orthorhombic GaCu2AgS4 (space group Pmn2_1) by DFT-LDA (remark: doubtful: it includes the strain energy of another functional's geometry) => formation energy -0.37 eV/atom
tetragonal Ag2La4O (space group I4/mmm), H_i[0], relative to the pure elements, supercell of 35 atoms by GGA-PBEsol => formation energy -0.66 eV
BaPdGe3, (100) film, about 9 Å thick, with Pt for the outermost Pd by GGA-PBEsol (remark: doubtful) => density of states within about 0.2 eV of the Fermi level 0.424 states/eV per atom
monoclinic PbMgBr4 (space group P2/m), sheet, number of layers: 1 by rVV10 => cleavage energy 0.23 J/m2
tetragonal AlNiS2(110) surface (space group I-42d), 5.5 Å thick film by DFT-LDA => net magnetic moment 0.24 μB/atom
tetragonal PdBaP(100) surface (space group I4_1md), 10.9 Å thick film by WC => work function 2.45 eV
monoclinic VHfS2Se2 (space group Pm) by HSE06+D3(BJ) => computed band gap 0.00 eV
orthorhombic BiInAg(100) surface (space group Immm), 4.2 Å thick film by r2SCAN+SOC (remark: doubtful: it includes the strain energy of another functional's geometry) => surface energy 0.48 J/m2
monoclinic Zn2Hg3Se5 (space group Cm), Bi_Hg (site 2 of 3), sublattice concentration 1/9 by MS-B86bl (remark: doubtful: it includes the strain energy of another functional's geometry) => substitution energy 0.79 eV
hexagonal SrHOBr (space group P6_3mc) by r2SCAN+D3(BJ) => mean electron effective mass 0.36 m_e
monoclinic Sc2GeBr2 (space group C2/m) by r2SCAN+D3(BJ) => lattice constant a 6.673 Å, lattice constant b 3.853 Å, lattice constant c 9.801 Å, density 4.363 g/cm³, mean distance to the nearest neighbour 2.729 Å, mean distance from Ge to its 6 nearest neighbours 2.690 Å
cubic IrMnTiGe(110) surface (space group F-43m), 6.3 Å thick film by r²SCAN (remark: doubtful) => largest spin moment on one atom 3.712 μB
orthorhombic Rh8MoTa (space group Cmmm) by rMS-RPBEl (remark: doubtful: it includes the strain energy of another functional's geometry) => energy of mixing from MoRh4 and TaRh4 in the I4/mmm structure -12.16 meV/atom
monoclinic Sc6As2Te3Se (space group C2/m), V_Sc[0] (next to 2 As, 1 Se and 3 Te), relative to the pure elements, supercell of 36 atoms by r²SCAN => formation energy 1.53 eV
CaIrGa4 (space group Pmma) by GGA-PBEsol (remark: without LO-TO splitting) => highest zone-center phonon frequency 330 cm-1
Al3Ni2CoZr3, (10-10) film, around 12 Å in thickness, indices relative to the ordered structure's axes, outermost Ni exchanged for Pd by HSE => computed band gap 0.00 eV